Computed values

Compound & Functional & Remark & 300 K thermopower [μV K⁻¹] \\
\hline
amorphous W-Ni-Al (37 at.% Ni and 11 at.% Al, balance W) & DFT-r2SCAN & a learned potential made the glass; some cells are partly ordered; not converged & 1.8 \\
amorphous Zr77Ni9P8Ta6 & DFT-r2SCAN & a learned potential made the glass; not converged & 2.6 \\
amorphous Ti-Ta-Ni (33 at.% Ta and 8 at.% Ni, balance Ti) & DFT-r2SCAN & a learned potential made the glass; some cells are partly ordered; not converged & 4.0 \\
amorphous Ni50W24Ta14B12 & DFT-r2SCAN & a learned potential made the glass; not converged & 0.8 \\
amorphous W-Nb-Ni (32 at.% Nb and 18 at.% Ni, balance W) & DFT-r2SCAN & a learned potential made the glass; some cells are partly ordered; not converged & 0.8 \\
amorphous Zr-Ni (34 at.% Ni, balance Zr) & DFT-r2SCAN & a learned potential made the glass; not converged & 1.9 \\
amorphous W-Y-Al-Ta (20 at.% Y, 17 at.% Al and 12 at.% Ta, balance W) & DFT-r2SCAN & a learned potential made the glass; some cells are partly ordered; not converged & 2.3 \\
amorphous NbSi (atomic ratio Nb:Si = 70:30) & DFT-r2SCAN & a learned potential made the glass; not converged & 1.4 \\
amorphous Ni69Si19Mg12 & DFT-r2SCAN & a learned potential made the glass; not converged & -3.3 \\
amorphous WIrTa (atomic ratio W:Ir:Ta = 50:40:10) & DFT-r2SCAN & a learned potential made the glass; not converged & 1.1 \\
amorphous Ni-B-W (28 at.% B and 22 at.% W, balance Ni) & DFT-r2SCAN & a learned potential made the glass; not converged & 1.5 \\
amorphous Mo-Nb (36 at.% Nb, balance Mo) & DFT-r2SCAN & a learned potential made the glass; not converged & 0.9 \\
amorphous W-B-Ta-Si (27 at.% B, 15 at.% Ta and 8 at.% Si, balance W) & DFT-r2SCAN & a learned potential made the glass; not converged & 1.3 \\
amorphous Zr-Ir (26 at.% Ir, balance Zr) & DFT-r2SCAN & a learned potential made the glass; not converged & 3.2 \\
amorphous Ti50Cu50 & DFT-r2SCAN & a learned potential made the glass; not converged & 1.5 \\
amorphous W-B-Ta (27 at.% B and 15 at.% Ta, balance W) & DFT-r2SCAN & a learned potential made the glass; not converged & -3.4 \\
amorphous W-Ca (22 at.% Ca, balance W) & DFT-r2SCAN & a learned potential made the glass; the alloy has partly unmixed; not converged & 0.4 \\
amorphous Zr65Cu35 & DFT-r2SCAN & a learned potential made the glass; not converged & 3.0 \\
amorphous Ni-P-Si-Cu (23 at.% P, 18 at.% Si and 14 at.% Cu, balance Ni) & DFT-r2SCAN & a learned potential made the glass; not converged & -0.4 \\
amorphous Ni54Ti27Zr19 & DFT-r2SCAN & a learned potential made the glass; not converged & 3.0 \\
amorphous Zr69W19B7P5 & DFT-r2SCAN & a learned potential made the glass; not converged & 2.8 \\
amorphous W-Mo-N (40 at.% Mo and 5 at.% N, balance W) & DFT-r2SCAN & a learned potential made the glass; some cells are partly ordered; not converged & 1.0 \\
amorphous Cu-Y (38 at.% Y, balance Cu) & DFT-r2SCAN & a learned potential made the glass; not converged & 3.1 \\
amorphous Ni-Pt-B (22 at.% Pt and 17 at.% B, balance Ni) & DFT-r2SCAN & a learned potential made the glass; not converged & 1.0 \\